With r2SCAN meta-GGA, we obtain for Pt₂RhSc₈ in C2/m a Sc–Pt nearest-neighbor distance of 2.66 angstrom and a Sc–Rh nearest-neighbor distance of 2.74 angstrom. With r2SCAN meta-GGA, we obtain for InPdPt in P2₁/m a Pd–In nearest-neighbor distance of 2.74 angstrom and a Pt–In nearest-neighbor distance of 2.80 angstrom.